We ran ωB97X-D3(BJ) on gaseous HfF2Cl2⁺ (doublet, cation of: dichlorodifluorohafnium) and found that its Hirshfeld charge on the Hf atom is 1.13 e, its Hirshfeld charge on each F atom is -0.20 e, its Hirshfeld charge on each Cl atom is 0.13 e, its Hirshfeld spin population on the Hf atom is 0.00, its Hirshfeld spin population on each F atom is 0.00 and its Hirshfeld spin population on each Cl atom is 0.50.
When the gas-phase reaction W(NtBu)2Me2 → W(NtBu)2Me + Me is calculated with a collision-limit estimate on r²SCAN-D4//PBE0-D3(BJ) (remark: not checked against measurements), the log10 of an upper bound on the high-pressure rate constant in s⁻¹ (200 °C) is -15.8, the log10 of an upper bound on the high-pressure rate constant in s⁻¹ (300 °C) is -9.8 and the log10 of an upper bound on the high-pressure rate constant in s⁻¹ (400 °C) is -5.6.